Computed values

| crystal | case | theory | ⟨d(Li–N)⟩ over 2 N neighbors of the defect Li [Å] |
|---|---|---|---|
| hexagonal gallium(III) nitride | Li at an interstitial site paired with a Fe substitutional on Ga (Li_i–Fe_Ga), charge 0, Cs symmetry | HSE06 at r²SCAN's lattice | 1.887 |